r2SCAN run on a-GaZnO (Ga:Zn = 1:1), Ga atom (bonded to 5 O and 1 H; to 5 O without the defect; 1.80 Å from the defect) at interstitial H (charge -1; as H on metal; nearest metals Zn at 1.7 Å, Ga at 1.8 Å, Zn at 3.1 Å, Zn at 3.2 Å and Ga at 3.2 Å) (remark: such values missed their lab check; a learned potential made the glass; usually not the lowest form at this charge) finished: quadrupole coupling C_Q of ⁷¹Ga = -12.2 MHz, field-gradient asymmetry η = 0.26
HSE06 run on HfO2 (Pca21), N on O's site next to Si on Hf's site, charge 0, spin 1/2, on the O site with 3 Hf at a mean 2.10 Å, about C1 symmetry, nucleus: O with 1 Si at 1.73 Å and 2 Hf at 2.19 to 2.46 Å, 2.4 Å from the atom with the most spin (remark: this charge is never the stable one; the electron may be partly the host's own) finished: isotropic ¹⁷O hyperfine coupling a = -30.3 MHz, axial ¹⁷O hyperfine coupling b (A∥ = a + 2b) = -12.3 MHz, quadrupole coupling eQVzz/h of ¹⁷O = -4.10 MHz, field-gradient asymmetry η = 0.72, net spin on the atom (in its Voronoi cell) = 0.069 electrons, net s spin on the atom (in its PAW sphere) = 0.004 electrons
r2SCAN on r2SCAN+rVV10 geometries run on α-cristobalite SiO2(101) with 4.9 single silanols per nm², Sb atom (in C8H23OSb2Si2; bonded to 2 Si and Sb) of the adsorbed product of the step O-Sb(OEt)2* + Sb(SiMe3)3 → O-Sb(OEt)(Sb(SiMe3)2)* + SiMe3(OEt) (earlier: Sb(OEt)3 binds at O-H and loses OEt as EtOH), coverage 0.61 per nm² (remark: the product may have lower forms) finished: Bader charge of Sb (ground state) = -0.35 e
a collision-limit estimate on PBE0-D3(BJ) run on the gas-phase reaction Mg(SiH3)2 → Mg(SiH3) + SiH3 (remark: not checked against measurements) finished: log10 of an upper bound on the high-pressure rate constant in s⁻¹ (400 °C) = -0.6
LC-ωPBE-D3(BJ)/SMD//B3LYP-D4 run on the aqueous cleavage of the Si-O bond of Si(CH3)2-O in the ring Si(CH3)2O(SiH2O)3 (a cluster model of a low-k organosilicate) by water, 3 further explicit waters, in pure water, direct path with no adduct (remark: this method missed its lab check) finished: Gibbs energy barrier at 25 °C (largest rise from the reactants or any minimum reached first) = 128.5 kJ/mol, log10 of the Eyring rate per bond in s⁻¹ (25 °C, in pure water) = -9.7
LAK with a full core hole on r2SCAN geometries run on amorphous oxide with a metal composition of In:Ga:Zn = 10:1:1, O atom (neighbours In at 2.07 Å (which has 4 O), In at 2.14 Å (5 O), In at 2.17 Å (5 O); 2.42 Å from the defect) at an O vacancy (charge 0; the missing O was bonded to 4 In; nearest metals In at 1.8 Å, In at 2.0 Å, In at 2.4 Å, In at 2.7 Å and In at 3.9 Å), smeared by 1 eV, energy axis anchored to the peak position measured for ZnO (remark: not checked against measurements; a learned potential made the glass) finished: peak cross-section of the O K-edge absorption (1st of 4 peaks) = 0.91 Mb, peak cross-section of the O K-edge absorption (2nd of 4 peaks) = 0.59 Mb, peak cross-section of the O K-edge absorption (3rd of 4 peaks) = 0.59 Mb, peak cross-section of the O K-edge absorption (4th of 4 peaks) = 0.59 Mb
harmonic transition-state theory on RPBE//rev-vdW-DF2 run on the reaction HfCp2Cl2* + H* → HfCp2Cl* + HCl* on Hf/N-terminated HfN(100) (remark: only an estimate, as no saddle converged; a reactant or product has no intact minimum) finished: log10 of the forward rate constant in s⁻¹ (200 °C, per site at unit coverages) = -15.7, log10 of the forward rate constant in s⁻¹ (300 °C, per site at unit coverages) = -10.8, log10 of the forward rate constant in s⁻¹ (400 °C, per site at unit coverages) = -7.4
RPBE//rev-vdW-DF2 run on the reaction Pt(CH3)* → Pt(CH2)* + H* on Pt(111) (remark: this method puts whole depositions too far uphill) finished: reaction energy (each species adsorbed separately) = 0.33 eV
RPBE ΔSCF on r2SCAN+rVV10 geometries run on bare NiSi(010), in the setting Pnma, whose b is the shortest axis, surface Ni atom (bonded to 4 Si, and to C and Ni of the adsorbate; 0.3 Å above the adsorbate-free surface's top heavy atom) beside intact adsorbed Ni(CO)4, coverage 0.89 per nm² (remark: its lab check passed, but had no case like this; the thin slab distorts; the surface is metastable, as it has a lower form; partly dissociated, with a bond stretched by over 18%; at best metastable, as a reacted form is lower) finished: core-level Ni 2p3/2 binding-energy shift (relative to the substrate's own line) = 0.06 eV
r2SCAN+rVV10 run on surface-hydroxylated m-ZrO₂(-111) (4.5 OH_br/nm²), surface Zr atom (bonded to 6 O, and to S of the adsorbate; 1.6 Å below the adsorbate-free surface's top heavy atom) beside intact adsorbed H2S, θ = 0.75 nm⁻² (remark: at best metastable, as a reacted form is lower) finished: shortest bond length Zr-O = 2.02 Å, longest bond length Zr-O = 2.33 Å, bond length Zr-S (to the adsorbate) = 2.93 Å
RPBE//r2SCAN+rVV10 run on hexagonal La₂O₃(0001) hydroxylated to 10.0 OH/nm², reaction O-Zr(NEtMe)3* + H2O → O-Zr(NEtMe)2(OH)* + HNEtMe (co-reactant's ligand exchange; following O-H* + Zr(NEtMe)4 → O-Zr(NEtMe)3* + HNEtMe; the grafted Zr is bonded to one O and one OH of the surface), lateral cell area of 1.20 nm² (remark: r2SCAN+rVV10 missed its lab check on barriers; a higher saddle may lie on the way; the barrier may be largely the molecule's release from another site; the saddle covers only a later part of the step; the saddle covers only part of the step) finished: reverse barrier (from the adsorbed products) = 1.05 eV
r2SCAN+rVV10 on rev-vdW-DF2 geometries run on bare (10-10) surface of GaN, ordered monolayer of the carboxylic acid C11H5F17O2 (R-COOH → RCOO* + H*, R = 1H,1H,2H,2H-perfluorodecyl, H* on a surface anion), surface density 2.43 molecules per nm², 2 in each cell (remark: this kind of calculation missed its lab check; such changes were mostly too negative) finished: change in work function on coating (the step in the vacuum level, with no band bending) = -0.04 eV